Formula  Symmetry  Case  Functional  Result
InGaNb2S4Se4  -  sheet, on the lattice of ScInNb2S4Se4  PW91  electron affinity 5.47 eV
monoclinic CuCo3  C2/m, #12  -  MACE-MPA-0 (machine-learned potential)  bulk modulus 184 GPa